Relaxed structures from a DFT study of the etch step *OH + *OH → *O + H2O(g) (H2O forming from OH and a neighbouring OH; once the site has reacted with 2 HBr) on bare NiO(100)

They can include metastable forms and reference structures, such as a clean host or a free molecule. Learned potentials proposed many of the starting structures, and made any amorphous part.

A slab (Br2H2Ni48O48), relaxed in r2SCAN+rVV10 with the first 32 atoms held:
100
Lattice="11.7369 0 0 0 11.7369 0 0 0 20" pbc="T T F"
O 1.479 1.464 6
O 4.413 1.464 6
O 7.348 1.464 6
O 10.282 1.464 6
Ni 0.016 2.931 6.016
Ni 2.951 2.931 6.016
Ni 5.885 2.931 6.016
Ni 8.819 2.931 6.016
O 1.479 4.398 6
O 4.413 4.398 6
O 7.348 4.398 6
O 10.282 4.398 6
Ni 0.016 5.865 6.016
Ni 2.951 5.865 6.016
Ni 5.885 5.865 6.016
Ni 8.819 5.865 6.016
O 1.479 7.332 6
O 4.413 7.332 6
O 7.348 7.332 6
O 10.282 7.332 6
Ni 0.016 8.799 6.016
Ni 2.951 8.799 6.016
Ni 5.885 8.799 6.016
Ni 8.819 8.799 6.016
O 1.479 10.266 6
O 4.413 10.266 6
O 7.348 10.266 6
O 10.282 10.266 6
Ni 0.016 11.733 6.016
Ni 2.951 11.733 6.016
Ni 5.885 11.733 6.016
Ni 8.819 11.733 6.016
Ni 1.444 1.45 8.039
Ni 4.407 1.477 8.041
Ni 4.41 4.402 8.049
O 2.927 5.867 8.049
O 8.807 5.869 8.049
O 8.795 8.794 8.048
O 0.008 0.007 8.089
O 2.936 0.039 8.095
O 5.838 0.01 8.071
Ni 7.333 1.469 8.059
Ni 10.265 1.458 8.055
O 0.024 2.918 8.069
O 2.923 2.887 8.095
O 5.848 2.92 8.089
O 8.803 2.938 8.052
Ni 1.467 4.402 8.059
Ni 7.334 4.399 8.055
Ni 10.265 4.4 8.053
O 5.87 5.871 8.053
O 11.735 5.861 8.053
Ni 1.464 7.334 8.055
Ni 4.404 7.33 8.054
Ni 7.336 7.331 8.055
Ni 10.269 7.333 8.055
O 2.938 8.798 8.05
O 5.867 8.802 8.053
O 11.733 8.793 8.053
Ni 1.456 10.263 8.053
Ni 4.4 10.262 8.059
Ni 7.338 10.264 8.052
Ni 10.268 10.264 8.053
O 8.795 11.727 8.051
O 7.338 1.435 10.076
O 10.242 1.491 10.07
Ni 8.78 2.929 10.105
Ni 11.656 2.982 10.106
Ni 2.943 3.064 10.138
O 1.439 4.423 10.111
O 4.377 4.439 10.057
O 7.362 4.442 10.08
O 10.251 4.415 10.103
Ni 2.92 5.894 10.097
Ni 5.862 5.871 10.108
Ni 8.791 5.878 10.1
Ni 11.714 5.883 10.103
O 1.447 7.333 10.11
O 4.395 7.331 10.109
O 7.321 7.333 10.11
O 10.256 7.33 10.11
Ni 2.916 8.769 10.098
Ni 5.858 8.78 10.102
Ni 8.781 8.787 10.1
Ni 11.709 8.792 10.108
O 1.464 10.225 10.063
O 4.402 10.239 10.11
O 7.328 10.249 10.102
O 10.217 10.221 10.078
Ni 2.897 11.602 10.138
Ni 5.918 11.68 10.113
Ni 8.798 11.733 10.104
O 4.311 1.331 10.323
O 1.535 1.593 10.322
Ni 5.955 3.006 10.255
Ni 11.63 11.656 10.254
H 1.329 1.363 11.275
H 4.515 1.565 11.275
Br 0.234 0.154 12.649
Br 5.6 2.778 12.649

A slab (Br2H2Ni48O48), relaxed in r2SCAN+rVV10 with the first 32 atoms held:
100
Lattice="11.7369 0 0 0 11.7369 0 0 0 20" pbc="T T F"
O 1.479 1.464 6
O 4.413 1.464 6
O 7.348 1.464 6
O 10.282 1.464 6
Ni 0.016 2.931 6.016
Ni 2.951 2.931 6.016
Ni 5.885 2.931 6.016
Ni 8.819 2.931 6.016
O 1.479 4.398 6
O 4.413 4.398 6
O 7.348 4.398 6
O 10.282 4.398 6
Ni 0.016 5.865 6.016
Ni 2.951 5.865 6.016
Ni 5.885 5.865 6.016
Ni 8.819 5.865 6.016
O 1.479 7.332 6
O 4.413 7.332 6
O 7.348 7.332 6
O 10.282 7.332 6
Ni 0.016 8.799 6.016
Ni 2.951 8.799 6.016
Ni 5.885 8.799 6.016
Ni 8.819 8.799 6.016
O 1.479 10.266 6
O 4.413 10.266 6
O 7.348 10.266 6
O 10.282 10.266 6
Ni 0.016 11.733 6.016
Ni 2.951 11.733 6.016
Ni 5.885 11.733 6.016
Ni 8.819 11.733 6.016
Ni 1.45 1.45 8.04
Ni 10.264 1.455 8.048
O 8.795 2.93 8.044
Ni 1.45 4.411 8.04
Ni 10.264 4.406 8.048
O 2.946 8.798 8.047
O 8.791 8.799 8.044
O 0.007 0.011 8.084
O 2.923 0.024 8.073
Ni 4.407 1.462 8.059
Ni 7.337 1.461 8.055
O 0.043 2.931 8.091
O 2.896 2.931 8.099
O 5.861 2.931 8.059
Ni 4.406 4.399 8.059
Ni 7.338 4.4 8.055
O 0.007 5.85 8.084
O 2.922 5.837 8.073
O 5.863 5.864 8.054
O 8.795 5.867 8.053
Ni 1.46 7.331 8.06
Ni 4.405 7.334 8.052
Ni 7.337 7.333 8.055
Ni 10.27 7.334 8.054
O 5.867 8.799 8.053
O 11.734 8.799 8.056
Ni 1.46 10.267 8.059
Ni 4.404 10.263 8.052
Ni 7.337 10.265 8.055
Ni 10.269 10.264 8.054
O 5.863 11.734 8.053
O 8.795 11.732 8.053
O 4.427 1.443 10.119
O 7.329 1.458 10.109
O 10.231 1.476 10.057
Ni 3.075 2.931 10.148
Ni 5.898 2.93 10.105
Ni 8.776 2.931 10.095
Ni 11.607 2.931 10.119
O 4.426 4.418 10.119
O 7.328 4.403 10.11
O 10.231 4.386 10.057
Ni 2.974 5.931 10.112
Ni 5.88 5.873 10.105
Ni 8.79 5.872 10.108
O 1.481 7.344 10.074
O 4.409 7.342 10.104
O 7.318 7.331 10.109
O 10.217 7.368 10.077
Ni 2.916 8.799 10.096
Ni 5.865 8.799 10.102
Ni 8.774 8.799 10.1
Ni 11.72 8.799 10.114
O 10.218 10.229 10.076
O 1.481 10.254 10.073
O 4.408 10.256 10.105
O 7.319 10.267 10.109
Ni 2.973 11.667 10.113
Ni 5.879 11.724 10.104
Ni 8.791 11.726 10.108
O 1.566 1.543 10.312
O 1.564 4.317 10.313
Ni 11.645 5.949 10.254
Ni 11.645 11.649 10.253
H 1.336 1.33 11.267
H 1.335 4.531 11.268
Br 0.171 0.243 12.651
Br 0.165 5.613 12.652

A slab (Br2H2Ni48O48), relaxed in r2SCAN+rVV10 with the first 32 atoms held:
100
Lattice="11.7369 0 0 0 11.7369 0 0 0 20" pbc="T T F"
O 1.479 1.464 6
O 4.413 1.464 6
O 7.348 1.464 6
O 10.282 1.464 6
Ni 0.016 2.931 6.016
Ni 2.951 2.931 6.016
Ni 5.885 2.931 6.016
Ni 8.819 2.931 6.016
O 1.479 4.398 6
O 4.413 4.398 6
O 7.348 4.398 6
O 10.282 4.398 6
Ni 0.016 5.865 6.016
Ni 2.951 5.865 6.016
Ni 5.885 5.865 6.016
Ni 8.819 5.865 6.016
O 1.479 7.332 6
O 4.413 7.332 6
O 7.348 7.332 6
O 10.282 7.332 6
Ni 0.016 8.799 6.016
Ni 2.951 8.799 6.016
Ni 5.885 8.799 6.016
Ni 8.819 8.799 6.016
O 1.479 10.266 6
O 4.413 10.266 6
O 7.348 10.266 6
O 10.282 10.266 6
Ni 0.016 11.733 6.016
Ni 2.951 11.733 6.016
Ni 5.885 11.733 6.016
Ni 8.819 11.733 6.016
Ni 1.475 1.451 8.042
Ni 4.403 1.454 8.05
O 8.798 2.924 8.05
Ni 1.445 4.409 8.041
Ni 10.26 4.407 8.047
O 5.87 8.794 8.049
O 8.796 8.805 8.048
O 0.009 0.024 8.068
O 2.918 0.012 8.088
Ni 7.331 1.46 8.055
Ni 10.26 1.463 8.057
O 0.036 2.924 8.093
O 2.889 2.938 8.098
O 5.867 2.937 8.05
Ni 4.404 4.398 8.059
Ni 7.336 4.401 8.055
O 0.004 5.849 8.088
O 2.917 5.836 8.071
O 5.863 5.864 8.053
O 8.794 5.869 8.052
Ni 1.459 7.33 8.061
Ni 4.402 7.335 8.052
Ni 7.336 7.333 8.055
Ni 10.268 7.334 8.054
O 2.939 8.793 8.051
O 11.728 8.804 8.051
Ni 1.473 10.266 8.058
Ni 4.4 10.265 8.056
Ni 7.333 10.265 8.055
Ni 10.266 10.263 8.053
O 5.87 11.729 8.053
O 8.803 11.734 8.053
O 10.224 1.448 10.11
O 4.432 1.473 10.059
O 7.32 1.456 10.112
Ni 3.06 2.908 10.147
Ni 5.883 2.93 10.098
Ni 8.755 2.933 10.097
Ni 11.579 2.952 10.132
O 4.419 4.412 10.114
O 7.323 4.405 10.112
O 10.211 4.389 10.057
Ni 2.973 5.925 10.112
Ni 5.872 5.871 10.103
Ni 8.781 5.876 10.108
O 1.481 7.343 10.078
O 4.403 7.337 10.103
O 7.32 7.332 10.111
O 10.213 7.374 10.078
Ni 2.914 8.807 10.103
Ni 5.863 8.794 10.1
Ni 8.773 8.804 10.1
Ni 11.722 8.793 10.106
O 4.428 10.224 10.081
O 1.425 10.257 10.075
O 7.322 10.266 10.111
O 10.239 10.261 10.104
Ni 5.858 11.723 10.109
Ni 8.765 11.727 10.102
Ni 11.664 11.674 10.105
O 1.317 1.547 10.317
O 1.59 4.317 10.323
Ni 11.639 5.952 10.253
Ni 3.009 11.649 10.254
H 1.549 1.343 11.269
H 1.351 4.519 11.274
Br 2.785 0.283 12.646
Br 0.125 5.595 12.647

A slab (Br2H2Ni48O48), relaxed in r2SCAN+rVV10 with the first 32 atoms held:
100
Lattice="11.7369 0 0 0 11.7369 0 0 0 20" pbc="T T F"
O 1.479 1.464 6
O 4.413 1.464 6
O 7.348 1.464 6
O 10.282 1.464 6
Ni 0.016 2.931 6.016
Ni 2.951 2.931 6.016
Ni 5.885 2.931 6.016
Ni 8.819 2.931 6.016
O 1.479 4.398 6
O 4.413 4.398 6
O 7.348 4.398 6
O 10.282 4.398 6
Ni 0.016 5.865 6.016
Ni 2.951 5.865 6.016
Ni 5.885 5.865 6.016
Ni 8.819 5.865 6.016
O 1.479 7.332 6
O 4.413 7.332 6
O 7.348 7.332 6
O 10.282 7.332 6
Ni 0.016 8.799 6.016
Ni 2.951 8.799 6.016
Ni 5.885 8.799 6.016
Ni 8.819 8.799 6.016
O 1.479 10.266 6
O 4.413 10.266 6
O 7.348 10.266 6
O 10.282 10.266 6
Ni 0.016 11.733 6.016
Ni 2.951 11.733 6.016
Ni 5.885 11.733 6.016
Ni 8.819 11.733 6.016
Ni 1.454 1.456 8.042
Ni 10.261 1.456 8.048
O 8.797 2.94 8.048
Ni 1.475 4.387 8.041
Ni 4.4 4.396 8.047
O 5.868 5.873 8.047
O 8.795 8.793 8.047
Ni 10.268 10.268 8.05
O 0.005 0.016 8.082
O 2.916 0.019 8.073
Ni 4.401 1.465 8.062
Ni 7.333 1.462 8.056
O 0.035 2.939 8.091
O 2.895 2.922 8.108
O 5.867 2.93 8.058
Ni 7.329 4.401 8.054
Ni 10.258 4.401 8.057
O 0.015 5.838 8.075
O 2.907 5.85 8.074
O 8.802 5.868 8.055
Ni 1.463 7.335 8.064
Ni 4.402 7.334 8.052
Ni 7.332 7.336 8.054
Ni 10.264 7.337 8.054
O 2.937 8.794 8.05
O 5.864 8.8 8.053
O 11.732 8.79 8.058
Ni 1.458 10.271 8.058
Ni 4.4 10.266 8.052
Ni 7.335 10.266 8.055
O 5.865 11.729 8.05
O 8.792 11.733 8.054
O 4.425 4.45 10.044
O 4.432 1.418 10.09
O 7.32 1.46 10.108
O 10.212 1.487 10.055
Ni 5.869 2.932 10.11
Ni 8.753 2.929 10.098
Ni 11.587 2.933 10.117
O 7.316 4.402 10.109
O 10.218 4.414 10.108
Ni 2.971 5.923 10.117
Ni 5.865 5.877 10.098
Ni 8.757 5.874 10.103
Ni 11.642 5.946 10.122
O 1.454 7.337 10.117
O 4.395 7.348 10.102
O 7.315 7.337 10.111
O 10.233 7.351 10.107
Ni 2.913 8.804 10.099
Ni 5.857 8.803 10.102
Ni 8.769 8.804 10.1
Ni 11.718 8.825 10.114
O 10.211 10.227 10.063
O 1.484 10.255 10.07
O 4.4 10.254 10.1
O 7.317 10.265 10.108
Ni 2.969 11.681 10.117
Ni 5.874 11.724 10.103
Ni 8.787 11.729 10.112
O 1.512 1.543 10.316
Ni 3.101 2.932 10.274
O 1.318 4.487 10.326
Ni 11.644 11.661 10.254
H 1.365 1.393 11.287
H 1.568 4.301 11.275
Br 0.047 0.113 12.646
Br 2.907 3.343 12.67

A slab (Br2Ni48O47), relaxed in r2SCAN+rVV10 with the first 32 atoms held:
97
Lattice="11.7369 0 0 0 11.7369 0 0 0 20" pbc="T T F"
O 1.479 1.464 6
O 4.413 1.464 6
O 7.348 1.464 6
O 10.282 1.464 6
Ni 0.016 2.931 6.016
Ni 2.951 2.931 6.016
Ni 5.885 2.931 6.016
Ni 8.819 2.931 6.016
O 1.479 4.398 6
O 4.413 4.398 6
O 7.348 4.398 6
O 10.282 4.398 6
Ni 0.016 5.865 6.016
Ni 2.951 5.865 6.016
Ni 5.885 5.865 6.016
Ni 8.819 5.865 6.016
O 1.479 7.332 6
O 4.413 7.332 6
O 7.348 7.332 6
O 10.282 7.332 6
Ni 0.016 8.799 6.016
Ni 2.951 8.799 6.016
Ni 5.885 8.799 6.016
Ni 8.819 8.799 6.016
O 1.479 10.266 6
O 4.413 10.266 6
O 7.348 10.266 6
O 10.282 10.266 6
Ni 0.016 11.733 6.016
Ni 2.951 11.733 6.016
Ni 5.885 11.733 6.016
Ni 8.819 11.733 6.016
Ni 1.467 1.475 8.023
O 5.879 2.919 8.045
Ni 4.387 4.396 8.024
Ni 10.264 4.404 8.047
O 5.881 5.875 8.045
Ni 10.264 10.26 8.05
O 0.026 0.024 8.097
O 2.903 0.026 8.106
Ni 4.387 1.485 8.093
Ni 7.331 1.461 8.052
Ni 10.256 1.46 8.058
O 0.007 2.89 8.08
O 2.895 2.89 8.091
O 8.803 2.931 8.053
Ni 1.48 4.397 8.052
Ni 7.331 4.401 8.053
O 2.927 5.877 8.069
O 8.801 5.868 8.051
O 11.721 5.868 8.051
Ni 1.474 7.322 8.063
Ni 4.395 7.322 8.065
Ni 7.333 7.334 8.052
Ni 10.269 7.333 8.057
O 2.935 8.806 8.056
O 5.867 8.803 8.054
O 8.801 8.803 8.054
O 11.733 8.805 8.056
Ni 1.468 10.262 8.066
Ni 4.403 10.263 8.05
Ni 7.329 10.265 8.057
O 5.859 11.734 8.061
O 8.802 11.726 8.056
O 1.379 4.386 10.029
O 4.493 4.415 9.969
Ni 5.862 0.005 10.107
O 4.405 1.462 10.148
O 7.327 1.461 10.113
O 10.238 1.456 10.103
Ni 5.871 2.934 10.088
Ni 8.763 2.933 10.095
Ni 11.628 3.009 10.116
O 7.338 4.405 10.107
O 10.226 4.417 10.091
Ni 5.862 5.878 10.097
Ni 8.777 5.874 10.097
Ni 11.731 5.88 10.1
O 1.447 7.338 10.113
O 4.405 7.348 10.11
O 7.326 7.338 10.111
O 10.248 7.333 10.115
Ni 2.918 8.766 10.101
Ni 5.856 8.79 10.101
Ni 8.774 8.789 10.1
Ni 11.725 8.772 10.101
O 4.401 10.247 10.097
O 10.236 10.242 10.099
O 1.455 10.258 10.107
O 7.318 10.262 10.116
Ni 11.635 11.65 10.133
Ni 8.761 11.731 10.097
Ni 3.009 11.665 10.151
Ni 2.941 5.849 10.253
Ni 3.026 3.182 10.428
Br 1.428 1.444 11.456
Br 3.067 4.722 12.535

A slab (Br2Ni48O47), relaxed in r2SCAN+rVV10 with the first 32 atoms held:
97
Lattice="11.7369 0 0 0 11.7369 0 0 0 20" pbc="T T F"
O 1.479 1.464 6
O 4.413 1.464 6
O 7.348 1.464 6
O 10.282 1.464 6
Ni 0.016 2.931 6.016
Ni 2.951 2.931 6.016
Ni 5.885 2.931 6.016
Ni 8.819 2.931 6.016
O 1.479 4.398 6
O 4.413 4.398 6
O 7.348 4.398 6
O 10.282 4.398 6
Ni 0.016 5.865 6.016
Ni 2.951 5.865 6.016
Ni 5.885 5.865 6.016
Ni 8.819 5.865 6.016
O 1.479 7.332 6
O 4.413 7.332 6
O 7.348 7.332 6
O 10.282 7.332 6
Ni 0.016 8.799 6.016
Ni 2.951 8.799 6.016
Ni 5.885 8.799 6.016
Ni 8.819 8.799 6.016
O 1.479 10.266 6
O 4.413 10.266 6
O 7.348 10.266 6
O 10.282 10.266 6
Ni 0.016 11.733 6.016
Ni 2.951 11.733 6.016
Ni 5.885 11.733 6.016
Ni 8.819 11.733 6.016
Ni 1.458 1.465 8.014
Ni 1.463 4.411 8.034
Ni 1.465 7.323 8.025
O 2.946 8.818 8.045
O 11.721 8.821 8.044
Ni 4.408 10.26 8.048
Ni 10.259 10.261 8.049
O 0.025 0.027 8.097
O 2.903 0.029 8.1
Ni 4.408 1.464 8.064
Ni 7.333 1.468 8.055
Ni 10.254 1.463 8.06
O 0.011 2.882 8.08
O 2.913 2.883 8.086
O 5.864 2.934 8.058
O 8.801 2.934 8.058
Ni 4.392 4.415 8.063
Ni 7.335 4.404 8.059
Ni 10.275 4.413 8.063
O 2.943 5.861 8.063
O 5.868 5.865 8.057
O 8.798 5.865 8.056
O 11.716 5.861 8.063
Ni 4.388 7.321 8.072
Ni 7.335 7.329 8.056
Ni 10.282 7.322 8.071
O 5.868 8.797 8.056
O 8.8 8.798 8.055
Ni 1.466 10.26 8.062
Ni 7.334 10.259 8.058
O 5.867 11.731 8.057
O 8.797 11.731 8.057
O 1.453 4.314 9.987
O 1.453 7.406 9.983
O 4.398 1.458 10.113
O 7.32 1.466 10.114
O 10.243 1.457 10.107
Ni 5.867 2.941 10.103
Ni 8.77 2.941 10.103
Ni 3.003 3.016 10.132
Ni 11.637 3.016 10.123
O 4.412 4.411 10.109
O 7.322 4.408 10.116
O 10.233 4.41 10.108
Ni 5.843 5.875 10.107
Ni 8.799 5.875 10.106
O 4.394 7.337 10.125
O 7.322 7.327 10.111
O 10.252 7.336 10.123
Ni 2.919 8.778 10.09
Ni 5.856 8.781 10.104
Ni 8.782 8.78 10.104
Ni 11.719 8.775 10.091
O 10.231 10.249 10.1
O 1.454 10.278 10.1
O 4.411 10.25 10.099
O 7.321 10.258 10.118
Ni 3.004 11.654 10.144
Ni 5.872 11.732 10.1
Ni 8.763 11.731 10.099
Ni 11.634 11.653 10.137
Ni 0.088 5.884 10.276
Ni 2.833 5.885 10.277
Br 1.445 1.45 11.485
Br 1.481 5.872 12.515

A slab (Br2Ni48O47), relaxed in r2SCAN+rVV10 with the first 32 atoms held:
97
Lattice="11.7369 0 0 0 11.7369 0 0 0 20" pbc="T T F"
O 1.479 1.464 6
O 4.413 1.464 6
O 7.348 1.464 6
O 10.282 1.464 6
Ni 0.016 2.931 6.016
Ni 2.951 2.931 6.016
Ni 5.885 2.931 6.016
Ni 8.819 2.931 6.016
O 1.479 4.398 6
O 4.413 4.398 6
O 7.348 4.398 6
O 10.282 4.398 6
Ni 0.016 5.865 6.016
Ni 2.951 5.865 6.016
Ni 5.885 5.865 6.016
Ni 8.819 5.865 6.016
O 1.479 7.332 6
O 4.413 7.332 6
O 7.348 7.332 6
O 10.282 7.332 6
Ni 0.016 8.799 6.016
Ni 2.951 8.799 6.016
Ni 5.885 8.799 6.016
Ni 8.819 8.799 6.016
O 1.479 10.266 6
O 4.413 10.266 6
O 7.348 10.266 6
O 10.282 10.266 6
Ni 0.016 11.733 6.016
Ni 2.951 11.733 6.016
Ni 5.885 11.733 6.016
Ni 8.819 11.733 6.016
Ni 1.455 1.467 8.019
O 8.789 2.922 8.046
Ni 4.402 4.405 8.049
Ni 10.267 4.409 8.039
O 8.793 8.807 8.048
Ni 4.403 10.26 8.049
O 0.025 0.026 8.097
O 2.901 0.027 8.101
Ni 4.405 1.462 8.064
Ni 7.332 1.463 8.053
Ni 10.261 1.469 8.068
O 0.025 2.889 8.107
O 2.911 2.891 8.087
O 5.861 2.931 8.056
Ni 1.455 4.409 8.06
Ni 7.336 4.402 8.057
O 2.942 5.864 8.055
O 5.864 5.865 8.052
O 8.786 5.869 8.05
O 11.728 5.866 8.063
Ni 1.454 7.322 8.059
Ni 4.399 7.331 8.058
Ni 7.336 7.332 8.054
Ni 10.274 7.324 8.057
O 2.938 8.806 8.051
O 5.865 8.801 8.054
O 11.732 8.812 8.056
Ni 1.463 10.259 8.066
Ni 7.334 10.263 8.057
Ni 10.262 10.26 8.051
O 5.862 11.729 8.056
O 8.801 11.731 8.057
O 10.182 4.389 10.023
O 4.398 1.458 10.113
O 7.316 1.461 10.112
O 10.246 1.46 10.11
Ni 5.87 2.936 10.1
Ni 8.764 2.937 10.093
Ni 3.005 3.01 10.131
O 1.502 4.363 10.051
O 4.41 4.418 10.092
O 7.31 4.406 10.11
Ni 2.892 5.881 10.111
Ni 5.859 5.874 10.1
Ni 8.797 5.875 10.115
O 4.394 7.33 10.113
O 7.314 7.331 10.108
O 1.473 7.359 10.081
O 10.219 7.362 10.075
Ni 2.913 8.777 10.096
Ni 5.859 8.785 10.101
Ni 8.775 8.787 10.099
Ni 11.714 8.759 10.109
O 4.406 10.247 10.097
O 10.235 10.25 10.096
O 1.449 10.266 10.106
O 7.317 10.263 10.116
Ni 2.999 11.651 10.146
Ni 5.87 11.731 10.101
Ni 8.767 11.735 10.101
Ni 11.631 11.655 10.14
Ni 11.632 3.07 10.19
Ni 11.711 5.875 10.288
Br 1.444 1.457 11.473
Br 11.662 5.561 12.656

A slab (Br2Ni48O47), relaxed in r2SCAN+rVV10 with the first 32 atoms held:
97
Lattice="11.7369 0 0 0 11.7369 0 0 0 20" pbc="T T F"
O 1.479 1.464 6
O 4.414 1.464 6
O 7.348 1.464 6
O 10.282 1.464 6
Ni 0.016 2.931 6.016
Ni 2.951 2.931 6.016
Ni 5.885 2.931 6.016
Ni 8.819 2.931 6.016
O 1.479 4.398 6
O 4.414 4.398 6
O 7.348 4.398 6
O 10.282 4.398 6
Ni 0.016 5.865 6.016
Ni 2.951 5.865 6.016
Ni 5.885 5.865 6.016
Ni 8.819 5.865 6.016
O 1.479 7.332 6
O 4.414 7.332 6
O 7.348 7.332 6
O 10.282 7.332 6
Ni 0.016 8.799 6.016
Ni 2.951 8.799 6.016
Ni 5.885 8.799 6.016
Ni 8.819 8.799 6.016
O 1.479 10.266 6
O 4.414 10.266 6
O 7.348 10.266 6
O 10.282 10.266 6
Ni 0.016 11.733 6.016
Ni 2.951 11.733 6.016
Ni 5.885 11.733 6.016
Ni 8.819 11.733 6.016
Ni 1.471 1.475 8.023
Ni 4.395 4.389 8.025
O 2.92 5.88 8.043
O 5.876 5.879 8.046
Ni 4.406 10.263 8.045
Ni 10.262 10.264 8.05
O 0.025 0.028 8.097
O 2.892 0.012 8.085
Ni 4.397 1.48 8.054
Ni 7.321 1.473 8.064
Ni 10.258 1.467 8.062
O 0.023 2.903 8.101
O 2.888 2.9 8.087
O 5.874 2.931 8.07
O 8.806 2.934 8.057
Ni 1.487 4.388 8.09
Ni 7.323 4.394 8.065
Ni 10.265 4.402 8.052
O 8.805 5.866 8.053
O 11.734 5.86 8.059
Ni 1.463 7.331 8.053
Ni 4.404 7.33 8.054
Ni 7.337 7.331 8.052
Ni 10.268 7.328 8.058
O 2.932 8.802 8.052
O 5.87 8.801 8.052
O 8.805 8.8 8.054
O 11.729 8.803 8.056
Ni 1.463 10.262 8.061
Ni 7.335 10.266 8.056
O 5.869 11.721 8.052
O 8.805 11.732 8.057
O 4.388 1.39 10.032
O 4.405 4.505 9.973
Ni 5.872 0.002 10.1
Ni 8.759 0.002 10.1
O 7.33 1.457 10.114
O 10.245 1.466 10.104
Ni 8.753 2.935 10.102
Ni 11.648 3.02 10.143
O 1.443 4.416 10.138
O 7.336 4.416 10.11
O 10.236 4.416 10.099
Ni 2.917 5.879 10.086
Ni 5.865 5.878 10.099
Ni 8.775 5.871 10.101
Ni 11.727 5.879 10.107
O 1.451 7.342 10.113
O 4.393 7.349 10.105
O 7.326 7.338 10.112
O 10.251 7.332 10.117
Ni 2.918 8.779 10.094
Ni 5.86 8.791 10.097
Ni 8.774 8.79 10.099
Ni 11.717 8.779 10.099
O 4.405 10.236 10.09
O 10.234 10.245 10.099
O 1.446 10.257 10.106
O 7.323 10.259 10.115
Ni 3.004 11.648 10.126
Ni 11.629 11.657 10.133
Ni 5.846 2.946 10.253
Ni 3.204 3.027 10.443
Br 1.436 1.454 11.451
Br 4.741 3.059 12.545

A slab (Br2Ni48O47), relaxed in r2SCAN+rVV10 with the first 32 atoms held:
97
Lattice="11.7369 0 0 0 11.7369 0 0 0 20" pbc="T T F"
O 1.479 1.464 6
O 4.413 1.464 6
O 7.348 1.464 6
O 10.282 1.464 6
Ni 0.016 2.931 6.016
Ni 2.951 2.931 6.016
Ni 5.885 2.931 6.016
Ni 8.819 2.931 6.016
O 1.479 4.398 6
O 4.413 4.398 6
O 7.348 4.398 6
O 10.282 4.398 6
Ni 0.016 5.865 6.016
Ni 2.951 5.865 6.016
Ni 5.885 5.865 6.016
Ni 8.819 5.865 6.016
O 1.479 7.332 6
O 4.413 7.332 6
O 7.348 7.332 6
O 10.282 7.332 6
Ni 0.016 8.799 6.016
Ni 2.951 8.799 6.016
Ni 5.885 8.799 6.016
Ni 8.819 8.799 6.016
O 1.479 10.266 6
O 4.413 10.266 6
O 7.348 10.266 6
O 10.282 10.266 6
Ni 0.016 11.733 6.016
Ni 2.951 11.733 6.016
Ni 5.885 11.733 6.016
Ni 8.819 11.733 6.016
Ni 1.441 1.475 8.018
Ni 10.266 4.39 8.023
O 0.009 5.878 8.045
O 8.789 5.882 8.043
Ni 4.404 10.263 8.048
Ni 10.261 10.264 8.047
O 0.032 0.011 8.083
O 2.901 0.03 8.1
Ni 4.403 1.467 8.067
Ni 7.343 1.472 8.062
Ni 10.262 1.48 8.052
O 0.03 2.899 8.089
O 2.9 2.902 8.105
O 5.857 2.933 8.056
O 8.782 2.931 8.068
Ni 1.441 4.386 8.093
Ni 4.401 4.402 8.051
Ni 7.343 4.395 8.063
O 2.93 5.858 8.06
O 5.861 5.867 8.054
Ni 1.467 7.331 8.053
Ni 4.4 7.328 8.057
Ni 7.331 7.332 8.052
Ni 10.266 7.331 8.054
O 2.938 8.802 8.055
O 5.862 8.8 8.054
O 8.798 8.801 8.052
O 11.735 8.804 8.053
Ni 1.468 10.262 8.062
Ni 7.332 10.266 8.055
O 5.859 11.731 8.056
O 8.796 11.721 8.051
O 10.256 1.395 10.03
O 10.238 4.502 9.971
Ni 5.876 0.003 10.101
Ni 8.765 0.005 10.099
O 4.396 1.468 10.111
O 7.312 1.458 10.112
Ni 5.886 2.935 10.102
Ni 2.989 3.018 10.149
O 1.459 4.413 10.147
O 4.404 4.415 10.097
O 7.306 4.416 10.108
Ni 2.907 5.878 10.106
Ni 5.86 5.87 10.102
Ni 8.771 5.875 10.096
Ni 11.715 5.883 10.089
O 1.452 7.34 10.113
O 4.389 7.332 10.116
O 7.314 7.339 10.111
O 10.247 7.349 10.106
Ni 2.916 8.779 10.097
Ni 5.858 8.79 10.1
Ni 8.773 8.792 10.097
Ni 11.714 8.78 10.096
O 4.405 10.246 10.097
O 10.236 10.236 10.093
O 1.457 10.256 10.106
O 7.318 10.26 10.115
Ni 11.634 11.649 10.12
Ni 3.007 11.658 10.141
Ni 8.807 2.947 10.25
Ni 11.455 3.03 10.445
Br 1.467 1.443 11.465
Br 9.921 3.074 12.544
